Relaxed structures from a DFT study of the etch step Br2(g) → Br (on 1 N and 1 Si) + Br (on 1 Si) (Br2 breaking its Br-Br bond) on bare β-Si3N4(0001)

They can include metastable forms, forms that only their symmetry keeps from distorting, and reference structures, such as a clean host or a free molecule. Many lattices were held, and may come from another functional. Learned potentials proposed many of the starting structures, and made any amorphous part.

A slab (2 Br, 18 H, 60 N and 45 Si atoms), relaxed in r2SCAN+rVV10 with the first 60 atoms held:
125
Lattice="13.1581 0 0 -6.5791 11.3953 0 0 0 22.5" pbc="T T F"
H 10.907 0.976 6
H 6.859 1.361 6
H 1.971 1.461 6
H 4.328 4.775 6
H 0.28 5.159 6
H 8.55 5.26 6
H -2.251 8.573 6
H 6.859 8.958 6
H 1.971 9.058 6
H 4.546 1.866 6.36
H -0.657 2.727 6.36
H 9.269 3.005 6.359
H -2.033 5.664 6.36
H 5.922 6.525 6.36
H 2.689 6.803 6.359
H 4.546 9.463 6.36
H -0.657 10.323 6.36
H -3.89 10.602 6.359
N 8.772 0 7.197
Si 10.487 0.212 7.197
Si 7.731 1.379 7.197
Si 1.52 2.207 7.197
N -0.203 2.392 7.197
N 4.609 2.426 7.197
N 8.752 2.779 7.197
N 2.193 3.798 7.197
Si 3.908 4.011 7.197
Si 1.152 5.177 7.197
Si 8.099 6.006 7.197
N -1.97 6.225 7.197
N 6.376 6.191 7.197
N 2.173 6.577 7.197
N -4.386 7.597 7.197
Si -2.672 7.809 7.197
Si 7.731 8.975 7.197
Si 1.52 9.804 7.197
N -0.203 9.989 7.197
N 4.609 10.023 7.197
N -4.406 10.375 7.197
N 4.386 0 8.649
N 10.985 1.02 8.649
N 1.97 1.372 8.649
N 6.783 1.406 8.649
Si 5.059 1.591 8.649
Si -1.152 2.42 8.649
Si 9.251 3.586 8.649
N -2.193 3.799 8.649
N 4.406 4.818 8.649
N 0.203 5.205 8.649
N 8.549 5.171 8.649
Si -1.52 5.389 8.649
Si 5.427 6.218 8.649
Si 2.672 7.384 8.649
N 4.386 7.597 8.649
N -2.173 8.617 8.649
N 1.97 8.969 8.649
N 6.782 9.003 8.649
Si 5.059 9.188 8.649
Si -1.152 10.017 8.649
Si -3.908 11.183 8.649
N 8.781 0.004 10.123
Si 10.507 0.202 10.08
Si 7.747 1.404 10.069
Si 1.49 2.183 10.132
N -0.231 2.355 10.101
N 4.654 2.413 10.109
N 8.738 2.814 10.107
N 2.195 3.785 10.117
Si 3.915 3.976 10.069
Si 1.168 5.187 10.069
Si 8.063 6.005 10.073
N -1.936 6.215 10.106
N 6.342 6.163 10.114
N 2.151 6.621 10.106
N 8.763 7.602 10.137
Si -2.655 7.779 10.073
Si 7.752 9.016 10.072
Si 1.496 9.811 10.071
N -0.225 9.944 10.115
N 4.649 10.013 10.116
N -4.417 10.419 10.11
N 6.815 1.323 11.535
N 10.951 3.811 11.544
N 4.324 4.814 11.541
N 0.233 5.138 11.524
N 8.574 5.214 11.54
N -2.239 8.603 11.545
N 10.943 1.026 11.551
N 1.984 1.409 11.62
Si 5.079 1.579 11.631
Si -1.136 2.462 11.626
Si 9.258 3.608 11.618
Si -1.488 5.374 11.627
Si 5.4 6.168 11.633
Si 2.64 7.39 11.637
N 4.369 7.565 11.579
N 6.796 8.949 11.561
N 2.073 9.066 11.557
Si 5.076 9.106 11.554
Si -1.178 9.993 11.634
Si -3.896 11.214 11.636
N -2.18 11.391 11.576
Si 10.403 0.096 12.841
Si 7.919 1.486 12.798
Si 3.857 3.755 12.793
Si 1.38 5.226 12.776
Si 7.902 6.113 12.801
Si -2.694 7.545 12.793
Si -5.164 8.986 12.774
Si 1.322 9.955 12.794
N 4.7 2.413 13.033
N -0.237 2.502 12.996
N 8.799 2.803 13.031
N -1.93 6.165 13.044
N 6.321 6.19 13.04
N 2.129 6.628 13.027
N 4.454 9.909 13.002
N -0.254 9.96 13.04
N -4.279 10.287 12.988
Si 1.363 2.227 13.065
N 2.211 3.807 13.238
N 8.738 0.016 13.278
N 8.782 7.53 13.263
Br 5.718 11.106 14.156
Br 1.847 1.218 15.022

A slab (2 Br, 18 H, 60 N and 45 Si atoms), relaxed in r2SCAN+rVV10 with the first 60 atoms held:
125
Lattice="13.1581 0 0 -6.5791 11.3953 0 0 0 22.5" pbc="T T F"
H 10.907 0.976 6
H 6.859 1.361 6
H 1.971 1.461 6
H 4.328 4.775 6
H 0.28 5.159 6
H 8.55 5.26 6
H -2.251 8.573 6
H 6.859 8.958 6
H 1.971 9.058 6
H 4.546 1.866 6.36
H -0.657 2.727 6.36
H 9.269 3.005 6.359
H -2.033 5.664 6.36
H 5.922 6.525 6.36
H 2.689 6.803 6.359
H 4.546 9.463 6.36
H -0.657 10.323 6.36
H -3.89 10.602 6.359
N 8.772 0 7.197
Si 10.487 0.212 7.197
Si 7.731 1.379 7.197
Si 1.52 2.207 7.197
N -0.203 2.392 7.197
N 4.609 2.426 7.197
N 8.752 2.779 7.197
N 2.193 3.798 7.197
Si 3.908 4.011 7.197
Si 1.152 5.177 7.197
Si 8.099 6.006 7.197
N -1.97 6.225 7.197
N 6.376 6.191 7.197
N 2.173 6.577 7.197
N -4.386 7.597 7.197
Si -2.672 7.809 7.197
Si 7.731 8.975 7.197
Si 1.52 9.804 7.197
N -0.203 9.989 7.197
N 4.609 10.023 7.197
N -4.406 10.375 7.197
N 4.386 0 8.649
N 10.985 1.02 8.649
N 1.97 1.372 8.649
N 6.783 1.406 8.649
Si 5.059 1.591 8.649
Si -1.152 2.42 8.649
Si 9.251 3.586 8.649
N -2.193 3.799 8.649
N 4.406 4.818 8.649
N 0.203 5.205 8.649
N 8.549 5.171 8.649
Si -1.52 5.389 8.649
Si 5.427 6.218 8.649
Si 2.672 7.384 8.649
N 4.386 7.597 8.649
N -2.173 8.617 8.649
N 1.97 8.969 8.649
N 6.782 9.003 8.649
Si 5.059 9.188 8.649
Si -1.152 10.017 8.649
Si -3.908 11.183 8.649
Si 10.503 0.189 10.073
Si 7.751 1.403 10.07
Si 1.484 2.21 10.092
N -0.235 2.36 10.109
N 4.66 2.415 10.115
N 8.733 2.824 10.113
N 2.198 3.798 10.111
Si 3.924 3.983 10.075
Si 1.169 5.199 10.072
Si 8.063 6.001 10.073
N -1.922 6.218 10.115
N 6.344 6.159 10.116
N 2.158 6.62 10.11
N 8.773 7.592 10.119
Si -2.654 7.779 10.071
Si 7.747 8.99 10.064
Si 1.492 9.801 10.075
N -0.234 9.948 10.115
N 4.656 10.015 10.113
N -4.413 10.403 10.11
N 2.194 11.391 10.111
N 10.893 1.04 11.538
N 6.827 1.313 11.543
N 2.012 1.428 11.549
N 0.236 5.117 11.539
N 8.599 5.241 11.547
N -2.273 8.637 11.55
N 6.819 8.933 11.54
N 4.394 0.001 11.599
Si 5.099 1.588 11.639
Si -1.158 2.414 11.642
Si 9.254 3.611 11.635
N 10.962 3.799 11.582
N 4.327 4.821 11.551
Si -1.489 5.367 11.633
Si 5.397 6.202 11.639
Si 2.665 7.396 11.64
N 4.384 7.598 11.591
N 2.024 9.034 11.551
Si 5.072 9.178 11.634
Si -1.166 10.001 11.637
Si -3.893 11.236 11.579
Si 7.965 1.469 12.791
Si 3.86 3.754 12.794
Si 1.391 5.209 12.781
Si 7.912 6.156 12.793
Si -2.696 7.563 12.789
Si -5.22 9.041 12.788
Si 1.336 9.96 12.793
Si 3.888 11.382 12.792
Si 1.355 2.213 12.945
N -0.25 2.343 13.028
N 4.691 2.408 13.04
N 8.758 2.834 13.042
N -1.941 6.18 13.04
N 6.334 6.214 13.041
N 2.181 6.584 13.025
N -0.245 9.969 13.043
N 4.667 10.004 13.041
N -4.429 10.443 13.012
N 2.194 3.754 13.24
N 8.783 0.002 13.256
N -4.379 7.608 13.262
Br 2.163 0.668 14.681
Br 2.171 2.369 16.395

A slab (2 Br, 18 H, 60 N and 45 Si atoms), relaxed in r2SCAN+rVV10 with the first 60 atoms held:
125
Lattice="13.1581 0 0 -6.5791 11.3953 0 0 0 22.5" pbc="T T F"
H 10.907 0.976 6
H 6.859 1.361 6
H 1.971 1.461 6
H 4.328 4.775 6
H 0.28 5.159 6
H 8.55 5.26 6
H -2.251 8.573 6
H 6.859 8.958 6
H 1.971 9.058 6
H 4.546 1.866 6.36
H -0.657 2.727 6.36
H 9.269 3.005 6.359
H -2.033 5.664 6.36
H 5.922 6.525 6.36
H 2.689 6.803 6.359
H 4.546 9.463 6.36
H -0.657 10.323 6.36
H -3.89 10.602 6.359
N 8.772 0 7.197
Si 10.487 0.212 7.197
Si 7.731 1.379 7.197
Si 1.52 2.207 7.197
N -0.203 2.392 7.197
N 4.609 2.426 7.197
N 8.752 2.779 7.197
N 2.193 3.798 7.197
Si 3.908 4.011 7.197
Si 1.152 5.177 7.197
Si 8.099 6.006 7.197
N -1.97 6.225 7.197
N 6.376 6.191 7.197
N 2.173 6.577 7.197
N -4.386 7.597 7.197
Si -2.672 7.809 7.197
Si 7.731 8.975 7.197
Si 1.52 9.804 7.197
N -0.203 9.989 7.197
N 4.609 10.023 7.197
N -4.406 10.375 7.197
N 4.386 0 8.649
N 10.985 1.02 8.649
N 1.97 1.372 8.649
N 6.783 1.406 8.649
Si 5.059 1.591 8.649
Si -1.152 2.42 8.649
Si 9.251 3.586 8.649
N -2.193 3.799 8.649
N 4.406 4.818 8.649
N 0.203 5.205 8.649
N 8.549 5.171 8.649
Si -1.52 5.389 8.649
Si 5.427 6.218 8.649
Si 2.672 7.384 8.649
N 4.386 7.597 8.649
N -2.173 8.617 8.649
N 1.97 8.969 8.649
N 6.782 9.003 8.649
Si 5.059 9.188 8.649
Si -1.152 10.017 8.649
Si -3.908 11.183 8.649
N 8.766 0.009 10.127
Si 10.504 0.193 10.079
Si 7.742 1.414 10.077
Si 1.488 2.197 10.097
N -0.231 2.355 10.114
N 4.653 2.414 10.119
N 8.739 2.822 10.115
N 2.197 3.795 10.116
Si 3.917 3.98 10.062
Si 1.168 5.198 10.069
Si 8.072 6.002 10.074
N -1.936 6.209 10.11
N 6.35 6.157 10.11
N 2.16 6.617 10.111
N -4.383 7.594 10.121
Si -2.654 7.778 10.072
Si 7.746 8.994 10.07
Si 1.489 9.81 10.071
N -0.235 9.956 10.115
N 4.649 10.015 10.112
N -4.418 10.407 10.099
N 4.354 4.819 11.53
N 0.224 5.139 11.527
N 8.604 5.225 11.542
N -2.246 8.612 11.548
N 6.802 8.899 11.532
N 2.024 9.044 11.539
N 10.908 1.033 11.551
N 2.033 1.424 11.55
N 6.802 1.357 11.565
Si 5.063 1.56 11.621
Si 9.269 3.604 11.637
N -2.178 3.785 11.599
Si -1.501 5.369 11.632
Si 5.414 6.214 11.628
Si 2.664 7.415 11.632
N 4.38 7.591 11.585
Si 5.074 9.17 11.631
Si -1.169 9.988 11.641
Si -3.916 11.191 11.611
N -2.192 11.383 11.604
Si -1.132 2.399 11.663
Si 7.975 1.466 12.793
Si 3.808 3.84 12.776
Si 1.35 5.29 12.774
Si 7.909 6.124 12.797
Si -2.713 7.554 12.792
Si 7.94 9.012 12.78
Si 1.342 9.958 12.792
Si 3.893 11.37 12.798
Si 1.409 2.246 12.938
N -0.2 2.321 13.046
N 4.553 2.411 13.039
N 8.768 2.83 13.046
N -1.933 6.18 13.041
N 6.327 6.161 13.039
N 2.163 6.645 13.035
N -0.239 9.988 13.043
N 4.646 9.979 13.04
N -4.365 10.339 12.984
N 2.163 3.847 13.21
N 8.786 0 13.257
N 8.767 7.559 13.261
Br 3.004 1.357 14.618
Br 1.37 0.388 16.103

A slab (2 Br, 18 H, 60 N and 45 Si atoms), relaxed in r2SCAN+rVV10 with the first 60 atoms held:
125
Lattice="13.1581 0 0 -6.5791 11.3953 0 0 0 22.5" pbc="T T F"
H 10.907 0.976 6
H 6.859 1.361 6
H 1.971 1.461 6
H 4.328 4.775 6
H 0.28 5.159 6
H 8.55 5.26 6
H -2.251 8.573 6
H 6.859 8.958 6
H 1.971 9.058 6
H 4.546 1.866 6.36
H -0.657 2.727 6.36
H 9.269 3.005 6.359
H -2.033 5.664 6.36
H 5.922 6.525 6.36
H 2.689 6.803 6.359
H 4.546 9.463 6.36
H -0.657 10.323 6.36
H -3.89 10.602 6.359
N 8.772 0 7.197
Si 10.487 0.212 7.197
Si 7.731 1.379 7.197
Si 1.52 2.207 7.197
N -0.203 2.392 7.197
N 4.609 2.426 7.197
N 8.752 2.779 7.197
N 2.193 3.798 7.197
Si 3.908 4.011 7.197
Si 1.152 5.177 7.197
Si 8.099 6.006 7.197
N -1.97 6.225 7.197
N 6.376 6.191 7.197
N 2.173 6.577 7.197
N -4.386 7.597 7.197
Si -2.672 7.809 7.197
Si 7.731 8.975 7.197
Si 1.52 9.804 7.197
N -0.203 9.989 7.197
N 4.609 10.023 7.197
N -4.406 10.375 7.197
N 4.386 0 8.649
N 10.985 1.02 8.649
N 1.97 1.372 8.649
N 6.783 1.406 8.649
Si 5.059 1.591 8.649
Si -1.152 2.42 8.649
Si 9.251 3.586 8.649
N -2.193 3.799 8.649
N 4.406 4.818 8.649
N 0.203 5.205 8.649
N 8.549 5.171 8.649
Si -1.52 5.389 8.649
Si 5.427 6.218 8.649
Si 2.672 7.384 8.649
N 4.386 7.597 8.649
N -2.173 8.617 8.649
N 1.97 8.969 8.649
N 6.782 9.003 8.649
Si 5.059 9.188 8.649
Si -1.152 10.017 8.649
Si -3.908 11.183 8.649
Si 10.507 0.19 10.077
Si 7.768 1.4 10.07
Si 1.482 2.18 10.135
N -0.234 2.35 10.112
N 4.635 2.425 10.108
N 8.739 2.816 10.105
N 2.184 3.787 10.122
Si 3.888 3.992 10.053
Si 1.16 5.195 10.072
Si 8.074 6.007 10.07
N -1.932 6.215 10.108
N 6.348 6.157 10.111
N 2.163 6.611 10.11
N -4.388 7.601 10.123
Si -2.656 7.779 10.071
Si 7.743 9.005 10.076
Si 1.489 9.8 10.075
N -0.237 9.951 10.118
N 4.652 10.012 10.112
N -4.415 10.417 10.11
N 2.196 11.385 10.113
N 10.888 1.051 11.537
N 6.821 1.327 11.526
Si 5.118 1.528 11.508
N 4.338 4.812 11.518
N 0.221 5.132 11.53
N 8.598 5.226 11.53
N -2.25 8.608 11.548
N 6.795 8.907 11.545
N 2.015 9.03 11.55
N 2.031 1.423 11.619
Si -1.156 2.424 11.643
Si 9.253 3.596 11.631
N 10.956 3.801 11.573
Si -1.508 5.37 11.632
Si 5.417 6.21 11.625
Si 2.662 7.401 11.637
N 4.38 7.586 11.595
Si 5.061 9.178 11.637
Si -1.163 9.971 11.649
Si -3.912 11.197 11.636
N -2.179 11.391 11.62
Si 10.426 0.011 12.789
Si 3.801 3.9 12.808
Si 1.354 5.23 12.777
Si 7.9 6.096 12.797
Si -2.724 7.548 12.791
Si 7.95 8.996 12.78
Si 1.342 9.971 12.795
Si 7.855 1.505 12.887
N 4.807 2.54 12.949
N -0.248 2.381 13.018
N 8.713 2.855 13.03
N 6.314 6.109 13.044
N -1.937 6.179 13.044
N 2.196 6.575 13.026
N -0.24 9.954 13.049
N 4.59 10.004 13.022
N -4.311 10.292 12.989
Si 1.354 2.147 13.091
N 2.187 3.79 13.237
N 8.744 0.031 13.267
N 8.753 7.533 13.262
Br 5.653 1.765 14.418
Br 2.097 1.272 14.997
